{"compound": "MnSiO3 clinopyroxene", "system": "double counting: following, kelvin: 600", "method": "PBEsol+DMFT at 600 K, paramagnetic", "calculated energy gap of the paramagnetic state from dynamical mean-field theory [eV]": 4.6, "largest screened local moment along one axis from paramagnetic DMFT [Bohr magnetons]": 4.9, "largest instantaneous local magnetic moment along one axis from DMFT [Bohr magnetons]": 4.88}
{"compound": "yttrium chromium oxide (Y2CrO4)", "space_group": "I4/mmm", "system": "double counting: following, kelvin: 600", "method": "PBEsol+DMFT at 600 K, paramagnetic", "calculated energy gap of the paramagnetic state from dynamical mean-field theory [eV]": 2.6, "largest screened local moment along one axis from paramagnetic DMFT [Bohr magnetons]": 3.8, "largest instantaneous local magnetic moment along one axis from DMFT [Bohr magnetons]": 3.87}
{"compound": "CaCrF4", "space_group": "I4/mcm", "system": "double counting: following, kelvin: 600", "method": "PBEsol+DMFT at 600 K, paramagnetic", "calculated energy gap of the paramagnetic state from dynamical mean-field theory [eV]": 3.5, "largest screened local moment along one axis from paramagnetic DMFT [Bohr magnetons]": 3.9, "largest instantaneous local magnetic moment along one axis from DMFT [Bohr magnetons]": 3.95}
{"compound": "CoSiO3", "space_group": "R-3", "system": "double counting: following, kelvin: 600", "method": "PBEsol+DMFT at 600 K, paramagnetic", "calculated energy gap of the paramagnetic state from dynamical mean-field theory [eV]": 4.6, "largest screened local moment along one axis from paramagnetic DMFT [Bohr magnetons]": 2.9, "largest instantaneous local magnetic moment along one axis from DMFT [Bohr magnetons]": 2.90}